r2SCAN+rVV10 on rescaled rev-vdW-DF2 geometries predicts that the Si-terminated (021) surface of C49-TiSi$_{2}$ containing one As-on-Ti point defect at a depth of 1.0 Å (a < c < b, As relaxes to an off-lattice position) (remark: the same calculation in rev-vdW-DF2 missed its lab check on pure metals; the real surface would probably be partly covered by its own adatoms) has a reaction energy of As-for-Ti substitution by AsH$_{3}$ gas, with 3/2 H$_{2}$(g) and solid Ti as by-products of 2.06 eV.

r2SCAN+rVV10//rev-vdW-DF2 gives H$_{2}$ adsorbed on the Si-terminated Mo$_{3}$Si(110) surface pre-covered by 14.8 O nm⁻² (A = 1.35 nm²) (remark: the same calculation in rev-vdW-DF2 missed its lab check on clean surfaces; the surface itself rearranges; the layer rearranges into a lower form than its reference; it binds differently on the clean surface) a ΔE$_{ads}$ relative to the clean surface (positive = weaker adsorption) of 0.38 eV.

HSE06 on r2SCAN geometries predicts that an O atom (bonded to 1 In and 3 Zn; 3.60 Å from the defect) at interstitial H (charge +1; as a hydroxyl; nearest metals Zn at 2.2 Å, Zn at 2.3 Å, Zn at 2.5 Å, Zn at 2.8 Å and Zn at 2.9 Å) in amorphous In-Zn oxide (In:Zn = 1:5) (remark: such values missed their lab check; a learned potential made the glass) has an electric quadrupole coupling constant C_Q of the O-17 nucleus of 1.70 MHz.

r2SCAN ΔSCF on r2SCAN+rVV10 geometries gives a C atom (in C6H18N3O3Ti; bonded to 3 H and N; one of 5 alike) of the adsorbed product of the step O-Ti(NMe2)3* + O3 → O-Ti(NMe2)2(NMeCH2-OOOH)* (earlier: Ti(NMe2)4 binds at O-H and loses NMe2 as HNMe2) on hydroxyl-covered anatase TiO$_{2}$(001) with a terminal OH density of 4.7 × 10¹⁴ cm⁻² (adsorption density 0.78 nm⁻²) (remark: not checked against measurements; the real surface's full reconstruction is left out; the product may have lower forms) a carbon 1s core-level binding-energy shift relative to C bonded to 3 H and N in gaseous Ti[N(CH3)2]4, mean of 8 atoms of this kind of 0.14 eV, an initial-state part of the C 1s shift (relative to C bonded to 3 H and N in gaseous Ti(NMe2)4, a mean over 8 such atoms) of 0.92 eV and a final-state (screening) part of the C 1s shift (relative to C bonded to 3 H and N in gaseous Ti(NMe2)4, a mean over 8 such atoms) of -0.78 eV.